Computed values

r²SCAN+SOC predicts that a platinum substitutional on gold in BaAuGe in P213, No. 198 (x_Pt = 12.5%) has an electronic DOS in a window of about ±0.4 eV centered on the Fermi energy of 0.454 states/eV per atom.
HSE12 gives neutral antisite zinc on the nickel sublattice in ScNi2Zn in P4/mmm, No. 123 (32-atom supercell) an electronic DOS in a window of about ±0.4 eV centered on the Fermi energy of 0.250 states/eV per atom.
optB86b-vdW predicts that Pt3PdSe8 in R-3m, No. 166 has an electronic DOS in a window of about ±0.4 eV centered on the Fermi energy of 0.184 states/eV per atom.
r2SCAN predicts that Ca3Nb3Ir6Al2Zn in F222, No. 22 has an electronic DOS in a window of about ±0.4 eV centered on the Fermi energy of 0.635 states/eV per atom and a formation energy referenced to the I-4m2 phases of CaNbIr2Al and CaNbIr2Zn of -5.521 meV/atom.
PBEsol predicts that a hafnium substitutional on titanium in TiWRu3Co3 in P4mm, No. 99 (1 of 4 replaced) has an electronic DOS in a window of about ±0.4 eV centered on the Fermi energy of 1.121 states/eV per atom.
mBEEF predicts that Ba2Pd6AuB in R-3m has an electronic DOS in a window of about ±0.4 eV centered on the Fermi energy of 0.246 states/eV per atom.
r²SCAN+SOC predicts that neutral antisite bismuth on the indium sublattice in MgInBi in Pnma, No. 62 (24-atom supercell) has an electronic DOS in a window of about ±0.4 eV centered on the Fermi energy of 0.307 states/eV per atom.
mBEEF predicts that Te substituting for Sb in Ge2SbS3 in P-1 (1 in 6) has an electronic DOS in a window of about ±0.4 eV centered on the Fermi energy of 0.174 states/eV per atom.